First-principles data

crystal; space group; system; functional; remark; result
hexagonal Zr3Rh2AuAl3 intermetallic; #189; -; HSEsol+SOC; -; electronic density of states near the Fermi level (within about 0.4 eV) 0.261 states/eV per atom
tetragonal PdAg4Zn5 intermetallic; #123; (110)-oriented surface, d_slab = 8.8 Å; HSE06; -; workfunction 4.59 eV
orthorhombic Ca2HfO4 (calcium hafnium oxide); #55; (100)-oriented surface, d_slab = 8.5 Å; mTASK; -; EA 0.77 eV
Mn6Fe3Co2Ni; Cm; -; MACE-MPA-0 (machine-learned potential); -; "polycrystalline shear modulus in the Voigt-Reuss-Hill approximation 102.3 GPa; Hill Young's modulus EH 258.7 GPa; highest Γ-point phonon frequency of the simulation cell 244.5 cm-1; mixing energy relative to Mn2FeNi and Mn2FeCo in the Cm structure -0.829 meV/atom; Poisson's ratio (Hill) 0.265; longitudinal sound velocity vl (polycrystalline) 6.039 km/s"
orthorhombic Sc3ZrN4 (scandium zirconium nitride); #65; neutral vacant Sc site (site 2 of 2), supercell size: 32 atoms, reference: pure elements; BEEF-vdW; doubtful: it includes the strain energy of another functional's geometry; formation enthalpy 5.00 eV
orthorhombic HfZr2N (hafnium zirconium nitride); #71; neutral interstitial O, simulation box of 36 atoms; PBEsol; -; electronic density of states near the Fermi level (within about 0.4 eV) 0.569 states/eV per atom
ZrVTe4 (zirconium vanadium telluride); -; neutral vacant Te site (next to 1 V and 2 Zr) in a sheet, simulation box of 36 atoms; r²SCAN; doubtful; total spin moment per cell 10.03 μ_B
TiRu3RhAl3; P4mm; (110) surface, 6.4 Å film; PBEsol; -; electronic density of states near the Fermi level (within about 0.2 eV) 0.907 states/eV per atom
orthorhombic Ba2In intermetallic; #62; (100)-oriented surface, d_slab = 11.7 Å; vdW-DF-cx; -; workfunction 0.69 eV
triclinic Mn2MgP2O8F2; #1; neutral vacant F site (next to 1 Mg and 1 Mn), simulation box of 30 atoms; DD-PBE0; -; "total spin moment per cell 17 μ_B; largest on-site spin moment 4.564 μ_B"
tetragonal Mg2Rh2Al intermetallic; #127; (100)-oriented surface, d_slab = 12.6 Å; LDA; doubtful: it includes the strain energy of another functional's geometry; surface energy per unit area 2.06 J m⁻²
orthorhombic TiAl3 intermetallic; #69; -; OFR2; -; electronic density of states near the Fermi level (within about 0.4 eV) 0.456 states/eV per atom
orthorhombic AuAg5In2 intermetallic; #55; -; r²SCAN; -; "unit-cell edge length a 5.982 Å; lattice parameter b 11.91 Å; c-axis lattice parameter 4.117 Å"
trigonal UV2O6 (uranium vanadium oxide); #162; (11-20)-oriented surface, d_slab = 4.9 Å; PBEsol+SOC; -; net magnetic moment μ 0.02 μB per atom
ScAuIn intermetallic; -; (11-20) thin film, roughly 9 Å in thickness, outermost In sites occupied by Mg; HSE06; -; calculated VBM–CBM gap 0.00 eV
Ba3AuAg3 intermetallic; -; (100) thin film, thickness: approx. 11 Å, indexing: ordered cell, substitution: Cd for outermost Ag; PBEsol; -; "average nearest-neighbour interatomic distance 3.017 Å; thickness t measured between outermost atomic centres 9.767 Å; shortest interatomic distance between a substituted site and the remainder of the film 2.778 Å"